GdCuS2 (P21/c), (100) surface, 12.5 Å film | DFT-HSE06 | net magnetic moment 1.75 μB per atom
Rh$_2$NiAl (Fm$\bar{3}$m) | OFR2 | net magnetic moment 0.49 μB per atom
ScHfRuCo (P4mm), (110) surface, 4.5 Å film | DFT-PBEsol | net magnetic moment 0.00 μB per atom
tetragonal NdRh2P2 (P4/nmm, #129) | DFT-HSE06 | net magnetic moment 0.65 μB per atom
Mn$_3$B$_2$ (P4/mbm), (101) slab, 5.1 Å thick film | DFT-PBEsol | net magnetic moment 0.84 μB per atom
PuOCl (P4/nmm), (100) slab, 3.9 Å thick film | DFT-HSE06 | net magnetic moment 1.67 μB per atom
HfTiMnRh (P4mm), (110) slab, 10.9 Å thick film | DFT-PBEsol | net magnetic moment 0.18 μB per atom
hexagonal U$_2$N$_3$, (0001) slab, 11.3 Å thick film | PBEsol+SOC | net magnetic moment 0.51 μB per atom
Co$_3$PdNi$_6$ (P2$_1$/m) | DFT-PBEsol | net magnetic moment 0.92 μB per atom
Tl$_2$MnSnCl$_6$ (R$\bar{3}$), (11$\bar{2}$0) slab, 3.7 Å thick film | DFT-r2SCAN (remark: not the ground state) | net magnetic moment 0.50 μB per atom
Y$_2$FeCo$_3$ (P6$_3$/mmc), (10$\bar{1}$0) slab, 4.4 Å thick film | LDA+SOC | net magnetic moment 0.92 μB per atom
V$_5$Co$_8$ (R$\bar{3}$m) | BEEF-vdW | net magnetic moment 0.16 μB per atom